DFT results

MgZn2O3 (Cmc21), -3% uniaxial strain along [010], other dimensions held
functional: PBEsol
mean nearest-neighbor separation: 1.950 angstrom
minimum first-shell coordination distance d_min of Zn: 1.952 angstrom
distance from zinc to the furthest atom in its first coordination sphere: 1.968 angstrom